Simulation summary

Q: What does r2SCAN+rVV10 give for a Pca2_1 ZrO₂ (111) slab in vacuum (10 cation layers) (polar axis c, with 1 × (OH⁻ added on the positive face and H⁺ added on the negative face) per 46 Å² cell) (remark: not checked against measurements)?
A: The distance between cation planes 7 and 8, counting from the positively polarised side is 2.964 Å, the distance between cation planes 8 and 9, counting from the positively polarised side is 2.970 Å and the distance between cation planes 9 and 10, counting from the positively polarised side is 2.953 Å.

Task: estimate the r2SCAN+rVV10 result for a slab model of the orthorhombic Pbcn Hf₀.₅Zr₀.₅O₂ (010) surface (free-standing, 8 cation layers) (indexed on a 4.9 × 5.7 × 5.2 Å cell, Hf and Zr in alternate planes, bare) (remark: not checked against measurements).
Answer: interplanar spacing of cation planes 7 and 8, indexed from the surface with the higher vacuum energy level 2.774 Å

Q: What does r2SCAN+rVV10 give for a free-standing (011) film of 12 cation layers cut from polar orthorhombic (Pca21) HfO2 (polar axis c, bare) (remark: not checked against measurements; it may have no barrier to the lower form; only metastable)?
A: The distance between cation planes 7 and 8, counting from the positively polarised side is 1.751 Å, the distance between cation planes 8 and 9, counting from the positively polarised side is 1.851 Å, the distance between cation planes 9 and 10, counting from the positively polarised side is 1.689 Å, the distance between cation planes 10 and 11, counting from the positively polarised side is 1.967 Å and the distance between cation planes 11 and 12, counting from the positively polarised side is 1.483 Å.